Calculated properties

* Cu2SnBi [No. 187]: PBE+D3 DOS near EF (about ±0.2 eV) 0.403 states/eV per atom